Compound & System & Functional & Remark & W–O distance of the forming or breaking bond in the activated complex [angstrom] & F–Ti distance of the forming or breaking bond in the activated complex [angstrom] & W–F distance of the forming or breaking bond in the activated complex [angstrom] & O–Ti distance of the forming or breaking bond in the activated complex [angstrom] \\
\hline
clean TiN(100) surface & reaction [C2H3O2]* + WF6 → F* + [C2H3O2]WF5* at a full inhibitor layer of acetic acid (bound by AcOH → C2H3O2* + ½ H2; 5.6 per nm²), 1.78 nm² surface unit cell & r2SCAN+rVV10 & an unconfirmed saddle & 2.00 & 1.86 & 2.43 & 3.65 \\